First-principles data

r2SCAN gives an Ag substitutional (Ag_{Si}) in Si (total magnetization (μB): 1 for q = 0, 2 for q = -1) (remark: the spin is unsure; such barriers missed their lab check, and real ones can be far lower) an Eb (Marcus), electron capture, q = 0 of 0.27 eV.
LDA gives wurtzite-type AlN with zinc substituted on 16.7% and hafnium on 16.7% of the cation sites (fully relaxed, single Al32Zn8Hf8N48 SQS) (remark: not checked against measurements) an a-axis length of 3.193 Å and a c-axis lattice parameter of 5.009 Å.
rev-vdW-DF2 predicts that an ordered monolayer of the carboxylic acid C13H10O2 (R-COOH → RCOO* + H*, R = biphenyl-4-yl, H* on a surface anion) on clean Cu2O(111) (coverage 3.23 molecules nm⁻², 1 per surface cell) (remark: a non-stoichiometric surface may be more stable; protons moved, so the layer isn't quite the equation's product; includes a rearrangement of the surface) has an average number of molecule–surface bonds of 1 per molecule and an adsorbate–substrate bond distance r(O–Cu) of 1.87 Å.
PBEsol predicts that wurtzite Al0.75Sc0.25N doped with 2.08% Gd on the cation sites (zero stress, one Al35Sc12GdN48 special quasirandom structure (SQS), single-domain) (remark: not checked against measurements) has a piezoelectric tensor component e33 of 2.33 C/m2, a piezoelectric tensor component e31 of -0.73 C/m2, a piezoelectric tensor component e15 of -0.31 C/m2 and an effective piezoelectric stress coefficient e31,f of a clamped film of -2.06 C/m2.
DD-RSH-CAM predicts that a Cl interstitial defect (Cl_{i}) in α-Al2O3 (remark: a lower state may be missing; the guest may have taken a host atom's site; the host's gap may be too wide; this method missed its lab check) has a (+/3+) defect level above the top of the valence band of 2.70 eV, a (+/3+) defect level below the bottom of the conduction band of 7.28 eV, a (−/+) defect level above the top of the valence band of 5.29 eV and a (−/+) defect level below the bottom of the conduction band of 4.69 eV.
optB88-vdW//rev-vdW-DF2 gives CH3NH2/Mo(321) (remark: the same calculation in rev-vdW-DF2 missed its lab check) an E_ads (negative if bound) of -1.39 eV and a formation energy w.r.t. CH4(g) + NH3(g) + H2(g) of -0.36 eV.
optB88-vdW//rev-vdW-DF2 predicts that the loss of one I atom from adsorbed AlF2I to the Al/Ir-terminated IrAl(110) surface, leaving AlF2* and I* (remark: this method puts whole depositions too far uphill; a pose with a barely broken bond is lower) has an energy of reaction with all species adsorbed separately of -0.32 eV.
B2GP-PLYP-D3(BJ)//ωB97X-D3(BJ) gives the gas-phase dissociative ionization e⁻ + Htfac → CH3C(O)CHC(CF2)OH + F⁺ + 2 e⁻ (parent molecule: trifluoroacetylacetone (enol)) (remark: this method's mean absolute error is over its lab check's limit) a thermodynamic threshold (T = 0 K) of 22.26 eV.
ωB97X-D3(BJ) gives gaseous NiHF⁺ (doublet, rearranged, cation of: fluorohydridonickel) a ZPE of 0.294 eV.
scalar-relativistic MP2 predicts that a neutral Cr atom interacting with a neutral Pt atom in vacuum (lowest state found, referenced to the free atoms) (remark: not checked against measurements) has a V(r = 0.35 Å) of 6882.1 eV, a V(r = 0.4 Å) of 4676.4 eV, a V(r = 0.45 Å) of 3274.7 eV, a V(r = 0.5 Å) of 2359.5 eV, a V(r = 0.6 Å) of 1289.8 eV and a V(r = 0.7 Å) of 714.0 eV.
r2SCAN gives the intrinsic-type stacking fault on the (111) plane of Ag in Fm-3m, No. 225 (3% compressive strain normal to the plane, including the work done against the constant normal stress) (remark: not checked against measurements) a fault energy per unit area of 29.3 mJ/m².
r²SCAN + a Boltzmann size-effect model gives epsilon1-Cu3Ge in Pmmn, No. 59 (top-surface normal (101), J in the surface plane, J ⊥ [010], single crystal, p = 0, b > a setting) (remark: not checked against measurements; its bulk resistivity comes from a calculation that missed its lab check) a ρ(295 K) of a square wire, w = h = 5 nm of 29.5 μΩ-cm, a ρ(295 K) of a square wire, w = h = 10 nm of 18.4 μΩ-cm and a ρ(295 K) of a square wire, w = h = 20 nm of 12.9 μΩ-cm.
rev-vdW-DF2//r²SCAN+rVV10 gives (cyclopentadienyl)tris(dimethylamido)hafnium adsorbed on methylated amorphous SiO2 (a model of SiOCH), with 2.8 Si-CH3 and 1.4 OH per nm² (1.45 nm² cell) (remark: not checked against measurements; one patch of a glass that a learned potential made; the slab may have a lower form) a molecular adsorption energy (negative if bound) of -0.91 eV.
DD-PBE0 on HSE06 geometries predicts that a Ta dopant on a Hf site (Ta_{Hf}) in monoclinic HfO2 (charge 0, spin 1/2, about C1 symmetry, nucleus: O with 2 Hf at 2.04 to 2.14 Å and 1 Ta at 2.05 Å, 2.05 Å from the atom with the most spin) has an a_iso(¹⁷O) of 3.69 MHz, an electron–nuclear dipolar coupling constant T for ¹⁷O (A∥ = A_iso + 2T) of -3.28 MHz and a spin-up minus spin-down electron count in the atom's Voronoi cell of 0.035 electrons.
optB86b-vdW on r²SCAN geometries predicts that WSi2 in I4/mmm, No. 139 has an enthalpy of formation of -0.31 eV/atom. In the lab, it shows a formation enthalpy of -22 kcal/mol (C11 tetragonal).
ωB97M-V/SMD//B3LYP-D4 gives the intermediate in the aqueous cleavage of the Si-Si bond of SiH(OH)-Si on an edge of a ten-atom cage cut from silicon and capped with H, as on a (100) face (a cluster model of silicon) by water (3 further explicit waters, in pure water, direct path with no adduct; at this point: with the bond broken and a new group on the center) a partial charge on the central Si from IAO population analysis of 1.22 e and a q_IAO(leaving Si) of -0.39 e.
r²SCAN+rVV10 predicts that a C atom (in CH3; bonded to 3 H, and to Ta of the surface; one of 2 alike) of reacted InMe3 (split into CH3In (on Ta) and 2 × CH3 (on Ta)) on TaN(100) (cubic, clean, distorted) (areal coverage of 0.65 per square nanometer) (remark: the thin slab distorts; the surface is metastable, as it has a lower form; other products may be lower) has a r(C-H) of 1.10 Å, a C(adsorbate)-Ta(surface) bond distance of 2.23 Å and a height above the topmost non-hydrogen atom of the adsorbate-free surface of 1.7 Å.
rev-vdW-DF2 predicts that the surface reaction Me-amd(ads) + HCOOH(ads) → HMe-amd(ads) + HCOO(ads) on Ru(10-15) (HMe-amd: N,N'-dimethylacetamidine, Me-amd: N,N'-dimethylacetamidinate) (remark: not checked against measurements) has an energy of reaction with all species adsorbed separately of -0.86 eV.
LAK on r²SCAN geometries gives an O atom (bonded to 3 In; 2.70 Å from the defect) at an O vacancy holding two H (charge 0; as two H on metals; the missing O was bonded to 2 In and 1 Ga; nearest metals In at 1.8 Å, Ga at 2.1 Å, In at 2.4 Å, Ga at 3.1 Å and Zn at 3.4 Å) in amorphous In-Ga-Zn-O (In:Ga:Zn = 3:1:2) (remark: such values missed their lab check; a learned potential made the glass; includes a lasting rearrangement of the glass) a C_Q(¹⁷O) of 4.66 MHz.
rev-vdW-DF2//r²SCAN+rVV10 gives the etch step *W + *OH + HF(g) → *W-F + H2O(g) (HF turning OH into H2O; once the site has reacted with 1 HF) on W(110), with half a layer of O in threefold hollows (2×1) (1.13 nm² cell) (remark: not checked against measurements; a better way to the gas may need less) a product desorption energy of 0.98 eV.
r2SCAN gives B on Si's site next to P on Si's site in β-Si3N4 in P63/m (charge 0, C1 symmetry, local vibrational mode: the 6th highest of 6, in a phonon gap) (remark: may lie within the host's longitudinal optical band) a fraction of the mode's kinetic energy localized on the defect's B atom of 0.22, a normalized kinetic energy distribution (KED) weight in the mode for a neighboring N atom 1.64 Å away from the defect's P of 0.13, a normalized kinetic energy distribution (KED) weight in the mode for a neighboring N atom 1.67 Å away from the defect's P of 0.09, a fraction of the mode's kinetic energy localized on the defect's P atom of 0.05, a normalized kinetic energy distribution (KED) weight in the mode for a neighboring N atom 1.56 Å away from the defect's B of 0.03 and a kinetic energy fraction of the mode localized on a Si atom near the defect of 0.03.
HSE06 ΔSCF on r²SCAN+rVV10 geometries predicts that an F atom (in F5W; bonded to W, and to Zr of the surface; F-W 2.08 Å, F-surface Zr 2.14 Å) of reacted WF6 (split into F5W (on O and Zr) and F (on Zr)) on pristine (-111) facet of m-ZrO2 (areal coverage of 0.75 per square nanometer) (remark: not checked against measurements; other products may be lower) has a F 1s binding energy shift relative to F bonded to W in gas-phase WF6 of -3.47 eV.
HSE06 on r²SCAN+rVV10 geometries predicts that the 180° wall between polar domains on the (10-10) plane of wurtzite Al0.833Zn0.083Ti0.083N (IDB* zigzag wall, one random alloy configuration, 216-site supercell) (remark: not checked against measurements) has a domain wall formation energy (DWE) of 223 mJ/m² and an average barrier to domain-wall displacement by one step with the wall constrained to stay planar of 390 mJ/m².
RPBE//rev-vdW-DF2 gives adsorbed Mo(NH)F on β-phase Mo2N(001) with a mixed Mo–N termination (remark: the same calculation in rev-vdW-DF2 missed its lab check) a formation energy relative to Mo(s), HF(g), NH3(g) and H2(g) of -0.65 eV.
BEEF-vdW on rescaled rev-vdW-DF2 geometries gives a single hafnium atom substituted into the copper lattice 1.2 Å beneath the (110) face (remark: the same calculation in rev-vdW-DF2 missed its lab check on pure metals) a substitution energy of Hf for Cu relative to bulk Hf and bulk Cu of 0.19 eV and a solute segregation energy (zero at the corresponding site 3.7 Å deep, negative where this site is more stable) of -0.17 eV.
ωB97M-V/SMD//B3LYP-D4 gives the second transition state in the aqueous cleavage of the Si-O bond of Si(OH)2F-OH by HF with H3O⁺ (3 further explicit waters, etchant at 1 mol/L, its parts already together, associative path; at this point: H transfer) a WBI of the Si–O bond to the leaving group of 0.49, a partial charge on the central Si from IAO population analysis of 1.99 e and a q_IAO(leaving O) of -0.78 e.
HISS gives an O vacancy near the interface of amorphous HfO2 on amorphous In2O3 (0.7 Å into the amorphous HfO2 from interface 2, total charge +1, reaction: H in the O vacancy → the vacancy + H on a nearby anion) (remark: one path at one site in one model; may include a change elsewhere in the stack; not checked against measurements) an activation energy of the forward reaction of 2.12 eV.
r²SCAN+rVV10 gives polar orthorhombic (Pca21) Hf0.5Zr0.5O2 with Co on 6.25% of the cation sites and compensating vacancies on 3.12% of the O sites (stress-free, one quasi-random Hf15Zr15Co2O62 cell, single domain, axis 1 the long one and 3 along the polarization as counted from fluorite) (remark: not checked against measurements) a piezoelectric strain constant d33 of -1.3 pm/V, a piezoelectric strain constant d31 of -0.5 pm/V, a piezoelectric strain constant d32 of -2.5 pm/V, a piezoelectric strain constant d15 of 0.8 pm/V, a piezoelectric strain constant d24 of 8.1 pm/V and a d33,f (clamped film, along c) of -2.30 pm/V.
RPBE//r²SCAN+rVV10 gives the reaction GeH4(g) → GeH3* + H* (dissociative adsorption) at the two atoms of one dimer (bare Si and bare Si) on clean Si0.25Ge0.75(001)-2×1, strained to the lattice of Si (−3.0%) (2.36 nm² cell) (remark: r2SCAN+rVV10 missed its lab check on barriers; one random arrangement of the alloy; other bonds change too; the saddle covers only part of the step) a ΔE‡ (from the adsorbed state) of 0.39 eV and an energy of the transition state above the separated reactants of 0.56 eV.
transition-state theory on HSE06-D3(BJ)//r²SCAN+rVV10 gives the reaction Ru(cymene)(chd) → Ru(cymene)* + chd (Ru(cymene)(chd) = (1,3-cyclohexadiene)(p-cymene)ruthenium) on AlN(0001) with 3/4 ML NH2 and 1/4 ML NH3 on the top-layer Al atoms (surface cell area 1.00 nm², p = 10 Pa) (remark: r2SCAN+rVV10 missed its lab check on sticking probabilities; a lower path may exist; an upper limit; crowded by its periodic images; from a constrained structure, not a true saddle; the polar slab has an unscreened field; with estimated vibrations) an activation energy for reaction out of the adsorbed state from the Arrhenius equation at 250 °C of 3.06 eV and a decadic logarithm of the rate coefficient in s⁻¹ for reaction out of the adsorbed state at 250 °C of -17.6.
HSE06 + Boltzmann transport with a constant mean free path gives RhYSi in Pnma, No. 62 (at the r2SCAN equilibrium geometry, lattice constants ordered b < a < c) (remark: not checked against measurements) an orbital MR (B ⊥ I, Bλ = 100 T nm, three-axis average) of 0.43 %, an orbital MR (B ⊥ I, Bλ = 1000 T nm, three-axis average) of 21 %, an orbital LMR at B × MFP = 100 T nm (mean of three axes) of 0.18 % and an orbital LMR at B × MFP = 1000 T nm (mean of three axes) of 8.5 %.
transition-state theory on r²SCAN+rVV10 gives bis(ethylcyclopentadienyl)ruthenium adsorbed on a full inhibitor layer of trimethoxy(phenyl)silane (bound by SiPh(OMe)3 → SiC8H11O2* + CH3O*; 1.1 per nm²) on pristine TiN(100) (surface cell area 1.78 nm², p = 10 Pa) (remark: not checked against measurements; with estimated vibrations) a log10 θeq of the intact molecule at 250 °C, neglecting reactions of -5.2.